Computed values

monoclinic Ga<sub>2</sub>In<sub>5</sub>P<sub>2</sub>As<sub>5</sub> (Cm, monoclinic), Pb incorporated on the In sublattice (site 1 of 5), on 1 of 20 sublattice sites by r²SCAN (remark: doubtful) → net spin moment of the cell 0.333 μB, largest spin moment on one atom 0.042 μB